Calculated properties

Q: What does LC-ωPBE + transition-state theory with a kT/h prefactor give for a Si dangling bond (backed by two Ge and one Si) near the interface of HfO2/SiO2 on Si0.75Ge0.25(001) strained to Si (0.6 Å into the Si0.75Ge0.25 from interface 4, the lower (001) face of Si0.75Ge0.25 against SiO2, total charge 0, reaction: Si• + NH3 → Si-NH2 + H) (remark: one path at one site in one model; the bonds that change differ from those named; the released atom ends up bonded, not free; not checked against measurements)?
A: The decadic logarithm of the forward rate constant in 1/s, corrected for zero-point energy, at 125 °C is -2.7, the decadic logarithm of the forward rate constant in 1/s, corrected for zero-point energy, at 400 °C is 3.9, the log10 kr (s⁻¹, ZPE-corrected, T = 125 °C) is 5.3 and the log10 kr (s⁻¹, ZPE-corrected, T = 400 °C) is 8.7.

Q: What does HSE06 + transition-state theory with a kT/h prefactor give for V_O near the a-Al₂O₃/a-In₃GaZn₂O₈ interface (6.6 Å into the amorphous In3GaZn2O8 from interface 2, total charge +2, reaction: H in the O vacancy + H on a nearby anion → the vacancy + H2) (remark: one path at one site in one model; not checked against measurements)?
A: The decadic logarithm of the forward rate constant in 1/s, corrected for zero-point energy, at 125 °C is -4.0 and the decadic logarithm of the forward rate constant in 1/s, corrected for zero-point energy, at 400 °C is 3.1.

Q: What does r²SCAN + transition-state theory with a kT/h prefactor give for an O vacancy near the interface of amorphous Al2O3 on amorphous InGa3Zn2O8 (0.7 Å into the amorphous Al2O3 from interface 1, total charge 0, reaction: the O vacancy + H2 → 2 H on its cations) (remark: one path at one site in one model; the reactants have a lower arrangement; not checked against measurements)?
A: The decadic logarithm of the forward rate constant in 1/s, corrected for zero-point energy, at 125 °C is 9.7 and the decadic logarithm of the forward rate constant in 1/s, corrected for zero-point energy, at 400 °C is 11.2.

Q: What does HSE06 + transition-state theory with a kT/h prefactor give for an O vacancy near an interface of the HfO₂/SiO₂/Si(001) stack (1.6 Å into the amorphous HfO2 from interface 2, the first interface of SiO2 with HfO2, total charge +1, reaction: H in the O vacancy → the vacancy + H on a nearby anion) (remark: one path at one site in one model; not checked against measurements)?
A: The decadic logarithm of the forward rate constant in 1/s, corrected for zero-point energy, at 125 °C is -22.9, the decadic logarithm of the forward rate constant in 1/s, corrected for zero-point energy, at 400 °C is -8.0, the log10 kr (s⁻¹, ZPE-corrected, T = 125 °C) is 5.7 and the log10 kr (s⁻¹, ZPE-corrected, T = 400 °C) is 8.9.

Task: estimate the HISS + transition-state theory with a kT/h prefactor result for a near-interface dangling-bond defect on a Si atom bonded to three O atoms, in SiO₂ on the polar (0001)/(000-1) surfaces of 4H-SiC (4.6 Å into the amorphous SiO2 from interface 1, the Si face, (0001), of 4H-SiC against SiO2, total charge 0, reaction: Si-H + H2O → Si-OH + H2) (remark: one path at one site in one model; not checked against measurements).
Answer: decadic logarithm of the forward rate constant in 1/s, corrected for zero-point energy, at 125 °C -10.8, decadic logarithm of the forward rate constant in 1/s, corrected for zero-point energy, at 400 °C -0.9, log10 kr (s⁻¹, ZPE-corrected, T = 125 °C) -22.7 and log10 kr (s⁻¹, ZPE-corrected, T = 400 °C) -7.9

Task: estimate the HISS + transition-state theory with a kT/h prefactor result for a Si dangling bond (backed by two Si and one Ge, a model of the Pb1 centre) near the interface of SiO₂ on strained Si₀.₇₅Ge₀.₂₅(001), lattice-matched in-plane to Si (1.0 Å into the Si0.75Ge0.25 from interface 1, total charge 0, reaction: Si• + H2O → Si-OH + H) (remark: one path at one site in one model; the released atom ends up bonded, not free; not checked against measurements).
Answer: decadic logarithm of the forward rate constant in 1/s, corrected for zero-point energy, at 125 °C -11.6, decadic logarithm of the forward rate constant in 1/s, corrected for zero-point energy, at 400 °C -1.4, log10 kr (s⁻¹, ZPE-corrected, T = 125 °C) -12.6 and log10 kr (s⁻¹, ZPE-corrected, T = 400 °C) -1.9

Q: What does r²SCAN+rVV10 + transition-state theory with a kT/h prefactor give for regular network Zn-O bond near the interface of a-InGaZnO₄ with an a-SiO₂ overlayer (0.6 Å into the amorphous SiO2 from interface 1, total charge 0, reaction: Zn-O + H2 → Zn-H + H-O) (remark: one path at one site in one model; not checked against measurements)?
A: The decadic logarithm of the forward rate constant in 1/s, corrected for zero-point energy, at 125 °C is -18.9, the decadic logarithm of the forward rate constant in 1/s, corrected for zero-point energy, at 400 °C is -5.7, the log10 kr (s⁻¹, ZPE-corrected, T = 125 °C) is 9.9 and the log10 kr (s⁻¹, ZPE-corrected, T = 400 °C) is 11.4.

Q: What does r²SCAN + transition-state theory with a kT/h prefactor give for an unsaturated bond on a Ge atom bonded to three O atoms, close to the interface of GeO₂ on Ge(001) (3.7 Å into the amorphous GeO2 from interface 2, total charge 0, reaction: Ge-H + H′2 → Ge-H′ + HH′) (remark: one path at one site in one model; not checked against measurements)?
A: The decadic logarithm of the forward rate constant in 1/s, corrected for zero-point energy, at 125 °C is -27.4 and the decadic logarithm of the forward rate constant in 1/s, corrected for zero-point energy, at 400 °C is -10.7.

Task: estimate the HSE06 + transition-state theory with a kT/h prefactor result for a Si dangling bond (backed by three Si, a model of the Pb1 centre) near the interface of (001) silicon with a SiO₂ overlayer (0.6 Å into the Si from interface 2, total charge 0, reaction: Si-H + H2O → Si-OH + H2) (remark: one path at one site in one model; not checked against measurements).
Answer: decadic logarithm of the forward rate constant in 1/s, corrected for zero-point energy, at 125 °C -3.6 and decadic logarithm of the forward rate constant in 1/s, corrected for zero-point energy, at 400 °C 3.4

Q: What does HISS + transition-state theory with a kT/h prefactor give for a twofold-coordinated N with a dangling bond (bonded to two Si) near Si₃N₄/Al₀.₂₅Ga₀.₇₅N interfaces on polar Al₀.₂₅Ga₀.₇₅N faces (3.3 Å into the amorphous Si3N4 from interface 1, the metal face, (0001), of Al0.25Ga0.75N against Si3N4, total charge 0, reaction: N• + H2 → N-H + H) (remark: one path at one site in one model; not checked against measurements)?
A: The decadic logarithm of the forward rate constant in 1/s, corrected for zero-point energy, at 125 °C is 9.7, the decadic logarithm of the forward rate constant in 1/s, corrected for zero-point energy, at 400 °C is 11.2, the log10 kr (s⁻¹, ZPE-corrected, T = 125 °C) is 1.7 and the log10 kr (s⁻¹, ZPE-corrected, T = 400 °C) is 6.5.

Task: estimate the HSE06 + transition-state theory with a kT/h prefactor result for V_O near the a-Al₂O₃/a-InGaZn₄O₇ interface (0.2 Å into the amorphous Al2O3 from interface 1, total charge 0, reaction: the O vacancy + H2 → 2 H on its cations) (remark: one path at one site in one model; not checked against measurements).
Answer: decadic logarithm of the forward rate constant in 1/s, corrected for zero-point energy, at 125 °C 5.8, decadic logarithm of the forward rate constant in 1/s, corrected for zero-point energy, at 400 °C 8.9, log10 kr (s⁻¹, ZPE-corrected, T = 125 °C) -5.2 and log10 kr (s⁻¹, ZPE-corrected, T = 400 °C) 2.4

Q: What does HISS + transition-state theory with a kT/h prefactor give for an ordinary bond between two As atoms in the near-interface region of Al₂O₃ on (001)-oriented, As-terminated In₀.₅Ga₀.₅As (1.2 Å into the In0.5Ga0.5As from interface 2, the lower As-terminated (001) face of In0.5Ga0.5As against Al2O3, total charge 0, reaction: As-As + H2 → As-H + H-As) (remark: one path at one site in one model; a higher saddle may be missing; more than one step, with one saddle converged; not checked against measurements)?
A: The decadic logarithm of the forward rate constant in 1/s, corrected for zero-point energy, at 125 °C is 3.5, the decadic logarithm of the forward rate constant in 1/s, corrected for zero-point energy, at 400 °C is 7.6, the log10 kr (s⁻¹, ZPE-corrected, T = 125 °C) is 1.0 and the log10 kr (s⁻¹, ZPE-corrected, T = 400 °C) is 6.1.

Q: What does r²SCAN + transition-state theory with a kT/h prefactor give for V_O near the a-Al₂O₃/a-InGaZnO₄ interface (1.6 Å into the amorphous InGaZnO4 from interface 2, total charge +1, reaction: H in the O vacancy → the vacancy + H on a nearby anion) (remark: one path at one site in one model; not checked against measurements)?
A: The decadic logarithm of the forward rate constant in 1/s, corrected for zero-point energy, at 125 °C is -5.3 and the decadic logarithm of the forward rate constant in 1/s, corrected for zero-point energy, at 400 °C is 2.4.

Task: estimate the HSE06 + transition-state theory with a kT/h prefactor result for an O vacancy near the amorphous Al₂O₃/β-Ga₂O₃(2̄01) interface (1.1 Å into the β-Ga2O3 from interface 1, total charge +1, reaction: H in the O vacancy → the vacancy + H on a nearby anion) (remark: one path at one site in one model; not checked against measurements).
Answer: decadic logarithm of the forward rate constant in 1/s, corrected for zero-point energy, at 125 °C -5.6 and decadic logarithm of the forward rate constant in 1/s, corrected for zero-point energy, at 400 °C 2.2